Within r2SCAN+rVV10//rev-vdW-DF2, PF3* on N-precovered Mo(110), 4.6 N nm⁻² (in-plane cell area 1.75 nm²) (remark: the same calculation in rev-vdW-DF2 missed its lab check on clean surfaces; the search may have missed a lower arrangement of the layer; the clean surface's cell may differ in width) is found to have a change in adsorption energy relative to the clean surface (positive = weaker binding) of -0.05 eV.

H2 on Ru(0001) in the presence of preadsorbed EtCp (1.3 ligands/nm²) (in-plane cell area 1.59 nm²) was studied in RPBE//rev-vdW-DF2 (remark: the same calculation in rev-vdW-DF2 missed its lab check on clean surfaces; an adsorbed state may be short-lived; it may split as it lands; the clean surface's cell may differ in width), where its change in adsorption energy relative to the clean surface (positive = weaker binding) equals 0.02 eV.